Calculated properties

| Crystal | Symmetry | System | experimental value | Functional | Remark | Result |
|---|---|---|---|---|---|---|
| K3SbO | P1 | - | - | r²SCAN | - | shear modulus G 7 GPa; modulus of elasticity in tension 18 GPa |
| ordered Hg0.25Zn0.75S | Pmn21 | (120) face | - | r²SCAN | - | γ_surf 0.39 J/m^2 |
| GdTi16Ge15O48 | P1 | - | - | r²SCAN+U+rVV10 | - | bulk elastic modulus 56 GPa |
| Cu6Cd6Al5GeS18 | P1 | - | - | r²SCANh | - | calculated band-gap energy (incl. SOC) 1.59 eV; mass per unit volume 4.11 g/cm3; formation energy ΔEcp relative to the most competing phases 44 meV atom⁻¹ |
| aluminum vanadium oxide Al3V3O8 | R-3m | neutral oxygen vacancy (Vac_O), O-rich | - | r²SCAN | - | E_form 6.06 eV |
| Ag2Cd2AlV3O12 | Cc | (110) surface | - | PBEsol | may be polar | γ_surf 0.67 J/m^2 |
| Sr2MgCdSb2Te | R3m | - | - | r²SCAN+rVV10 | - | mean atomic volume 32.0 Å³/atom |
| ordered Na0.5Li0.5CuSi2O6 | C2/m | - | - | r²SCAN+U | - | bulk elastic modulus 69 GPa |
| yttrium iridium oxide YIrO5 | C2/c | - | - | r²SCAN | - | mass per unit volume 6.18 g/cm3; formation energy ΔEcp relative to the most competing phases 135 meV atom⁻¹; atomization energy per atom 5.32 eV/atom; density of states at the Fermi level 0.43 per eV per atom |
| molybdenum tetraboride | P63/mmc | - | density 6.176 g/cm³ | r²SCAN+rVV10 | - | mass per unit volume 5.63 g/cm3; atomization energy per atom 6.51 eV/atom; density of states at the Fermi level 0.115 per eV per atom |
| iridium aluminum silicide Ir7Al6Si8 | Im-3m | - | - | r²SCAN | - | formation enthalpy -0.61 eV/atom |
| Hf2TaWC4 | P63/mmc | - | - | r²SCAN | - | mass per unit volume 13.95 g/cm3; atomization energy per atom 8.16 eV/atom; density of states at the Fermi level 0.226 per eV per atom |